DFT results

- CO elimination from gaseous MnH(CO)5⁺ yielding MnH(CO)4⁺: ωB97M-V//ωB97X-D3(BJ) (remark: not checked against measurements; far from the other functionals; the double hybrid and the other functionals disagree; a ground state's spin is unsure) dissociation energy at 0 K 1.22 eV
- the gas-phase dissociation AsHF⁻ → AsF⁻ + H: ωB97M-V//ωB97X-D3(BJ) (remark: not checked against measurements) dissociation energy at 0 K 2.97 eV